Calculations on the Zr-La pair (Zr<sub>Al</sub>–La<sub>Al</sub>) in α-alumina in #167 (charge +1, atom: Zr with 6 O at 2.01 to 2.09 Å, part of the defect) with PBEsol ΔSCF on r2SCAN geometries (remark: such values missed their lab check, which had only other elements) yield a core-level Zr 3d binding-energy shift (relative to Zr on Al's site at charge +1) of -0.33 eV.
With PBEsol ΔSCF on r2SCAN geometries, we obtain for the vacancy-Y pair (Vac<sub>O</sub>–Y<sub>Zr</sub>) in monoclinic zirconia (charge +1, on the O site with 3 Zr at 2.05 to 2.16 Å, atom: Zr with 6 O at 2.04 to 2.16 Å, 2.3 Å from the defect) (remark: such values missed their lab check, which had only other elements) a core-level Zr 3d binding-energy shift (relative to the perfect crystal) of 0.33 eV.
Calculations on a Zr atom (bonded to 6 O at 1.94 to 2.64 Å; 4.2 Å from the defect's centre; 4.7 Å into the amorphous Hf0.5Zr0.5O2 from the SiO2/Hf0.5Zr0.5O2 interface nearest the channel's upper face) at interstitial H (charge +1; 1.4 Å into the amorphous Hf0.5Zr0.5O2 from the SiO2/Hf0.5Zr0.5O2 interface nearest the channel's lower face) in a stack of (001) silicon with Hf<sub>0.5</sub>Zr<sub>0.5</sub>O<sub>2</sub> over an interlayer of SiO<sub>2</sub> with HSE06 ΔSCF (remark: atoms' shifts narrowly missed their lab check; one small model of the interface; a final state kept from drawing electrons into an empty level) yield a core-level Zr 3d binding-energy shift (relative to the mean line inside the amorphous Hf0.5Zr0.5O2 without the defect) of -0.02 eV.
With PBEsol ΔSCF on HSE06 geometries, we obtain for a Zr atom (bonded to 6 O at 2.01 to 2.47 Å; 4.5 Å from the defect's centre; 6.1 Å into the amorphous Hf0.5Zr0.5O2 from the interface) at interstitial H (charge -1; 3.0 Å into the amorphous Hf0.5Zr0.5O2 from the interface) in a stack of amorphous Hf0.5Zr0.5O2 on amorphous SiO2 (remark: atoms' shifts narrowly missed their lab check; one small model of the interface) a core-level Zr 3d binding-energy shift (relative to the same atom without the defect) of -0.11 eV, an initial-state part of the Zr 3d shift (relative to the same atom without the defect) of -0.13 eV and a final-state (screening) part of the Zr 3d shift (relative to the same atom without the defect) of 0.02 eV.